First-principles data

| Formula | Symmetry | Functional | Density ρ [g cm⁻³] | Decomposition energy (negative if stable) [meV atom⁻¹] | Cohesive energy [eV/atom] | Fermi-level density of states [per eV per atom] |
|---|---|---|---|---|---|---|
| Ti5Nb4Ga | R-3m | PBE | 6.60 | 85 | 5.74 | 1.44 |